* rhombohedral CdPbSTe (R3m): DFT (PBEsol) θD from the mean sound velocity 128.3 K
* monoclinic ordered La3AsSe1.5S0.5 (C2): DFT (PBEsol) θD from the mean sound velocity 279.0 K
* hexagonal MgBe3Se4 (magnesium beryllium selenide) (P6_3mc): PET-OMat-S+D3(BJ) (machine-learned potential) θD from the mean sound velocity 353.7 K
* trigonal ordered Mg0.5Hg0.5BeTe2 (P3m1): DFT (PBEsol) θD from the mean sound velocity 187.2 K